Computed values

| Crystal | Space group | System | Theory | Remark | Result |
|---|---|---|---|---|---|
| Cd4SSe3 | C2/m, #12 | - | DFT-LDA | - | N(E) within ~0.2 eV of E_F 0.291 states/eV per atom |
| IrBaP | Cmce, #64 | (001) surface, 15.4 Å film | r2SCAN+SOC | - | N(E) within ~0.2 eV of E_F 0.691 states/eV per atom |
| PtRu3GeSi3 | - | (110)-oriented film, about 11 Å thick, with Ga for the outermost Si | EV93 | - | N(E) within ~0.2 eV of E_F 0.361 states/eV per atom |
| CuBa2O3 | Immm, #71 | (100) surface, 7.5 Å film | r²SCAN | - | N(E) within ~0.2 eV of E_F 0.237 states/eV per atom |
| AlIn5 | Cmmm, #65 | - | GGA-PBEsol | doubtful | N(E) within ~0.2 eV of E_F 0.363 states/eV per atom |
| In2CuNiPd | P3m1, #156 | (11-20) surface, 8.6 Å film | TM | doubtful | N(E) within ~0.2 eV of E_F 0.579 states/eV per atom |
| NiZnLaGe2 | I-4m2, #119 | (100) surface, 4.1 Å film | HSE | - | N(E) within ~0.2 eV of E_F 0.265 states/eV per atom |
| SnV | P6/mmm, #191 | - | HISS | - | N(E) within ~0.2 eV of E_F 0.418 states/eV per atom |
| Mg6CuZn | I4/mmm | (100) surface, 4.4 Å film | GGA-PBEsol | - | N(E) within ~0.2 eV of E_F 0.491 states/eV per atom |
| CaRhSn2 | Cmcm | (001) surface, 7.5 Å film | DFT-LDA | doubtful | N(E) within ~0.2 eV of E_F 0.544 states/eV per atom |
| RhZn2Ga | P63/mmc | - | r2SCAN+SOC | - | N(E) within ~0.2 eV of E_F 0.438 states/eV per atom |
| Pd8Te | I4/mmm, #139 | (110) surface, 11.7 Å film | rVV10 | - | N(E) within ~0.2 eV of E_F 1.135 states/eV per atom |
| PdPtGe | P4/nmm | (100) surface, 7.7 Å film | MS-B86bl | - | N(E) within ~0.2 eV of E_F 0.432 states/eV per atom |
| MgScZn3 | Cmcm | (001) surface, 6.5 Å film | WC | doubtful | N(E) within ~0.2 eV of E_F 0.793 states/eV per atom |
| Co2NiGe2 | P-6m2, #187 | (11-20) surface, 3.9 Å film | GGA-PBEsol | not the ground state | N(E) within ~0.2 eV of E_F 1.016 states/eV per atom; largest atomic spin magnetic moment 0.969 Bohr magnetons |
| SnInPd3 | C2/m, #12 | - | r²SCAN | - | N(E) within ~0.2 eV of E_F 0.298 states/eV per atom |
| CrP4 | C2/c, #15 | - | r²SCAN | - | N(E) within ~0.2 eV of E_F 0.133 states/eV per atom |
| SnTi2 | I4/mmm, #139 | - | vdW-DF2 | - | N(E) within ~0.2 eV of E_F 1.099 states/eV per atom; mean magnitude of the group velocity on the Fermi surface 1.848 10⁵ m/s |
| CuAu3 | Pmmm, #47 | (110) surface, 8.1 Å film | DFT-LDA | - | N(E) within ~0.2 eV of E_F 0.363 states/eV per atom |
| Ga2Pd2Ba3 | Immm, #71 | (010) surface, 9.8 Å film | r²SCAN | - | N(E) within ~0.2 eV of E_F 0.754 states/eV per atom |
| In2Ni2Ca | C2/m, #12 | (110) surface, 11.1 Å film | HSE | - | N(E) within ~0.2 eV of E_F 0.426 states/eV per atom |
| Pt2Fe | I41/amd, #141 | (001) surface, 11.5 Å film | r²SCAN | - | N(E) within ~0.2 eV of E_F 0.734 states/eV per atom; largest atomic spin magnetic moment 3.603 Bohr magnetons |
| Al4RhGe | I41/amd, #141 | (110) surface, 4.2 Å film | GGA-PBEsol | doubtful | N(E) within ~0.2 eV of E_F 0.379 states/eV per atom |
| ZrHfB4 | P6/mmm, #191 | (11-20) surface, 9.4 Å film | r²SCAN | - | N(E) within ~0.2 eV of E_F 0.414 states/eV per atom |
| Ni3GeSi2 | - | (001) film, about 8 Å thick ({101} on the underlying tetragonal axes), with Co for the outermost Ni | HSE12s | - | N(E) within ~0.2 eV of E_F 0.375 states/eV per atom; electron spin polarization in an energy window around E_F -4.10 %; largest atomic spin magnetic moment 1.911 Bohr magnetons |
| Pt2FeW | P4/mmm, #123 | (110) surface, 3.8 Å film | GGA-PBEsol | - | N(E) within ~0.2 eV of E_F 0.793 states/eV per atom; largest atomic spin magnetic moment 2.987 Bohr magnetons |
| La4Mg5Ca | P4/mmm, #123 | (101) surface, 15.4 Å film | HSE | - | N(E) within ~0.2 eV of E_F 0.796 states/eV per atom |
| Hf2CN | P4/nmm, #129 | (100) surface, 8.0 Å film | HSE | - | N(E) within ~0.2 eV of E_F 0.292 states/eV per atom |
| Zn6RuCa2 | P-3m1, #164 | (0001) surface, 11.6 Å film | SG4 | - | N(E) within ~0.2 eV of E_F 0.495 states/eV per atom |
| ScHCl | R-3m | sheet, 1 layer | DFT-LDA | - | N(E) within ~0.2 eV of E_F 0.211 states/eV per atom |
| TiAl6 | C2/m | (100) surface, 14.2 Å film | HSE | - | N(E) within ~0.2 eV of E_F 0.397 states/eV per atom |
| rock salt GaTe | - | (110) surface, 10.2 Å film | r²SCAN | - | N(E) within ~0.2 eV of E_F 0.401 states/eV per atom |